First-principles data

At the PET-OMAD-S (machine-learned potential) level, Pb5S2SeTe2 [C2/m] shows a formation energy of -0.45 eV/atom.

At the WC level, Ag₂CdO₄ [#88] (remark: doubtful: it includes the strain energy of another functional's geometry) shows a formation energy of -0.39 eV/atom.

According to r²SCAN, WCo₃Al₂ [#123] has a formation energy of -0.30 eV/atom.

According to vdW-DF2, GdPtSi [#109] (remark: doubtful: it includes the strain energy of another functional's geometry) has a formation energy of -0.98 eV/atom.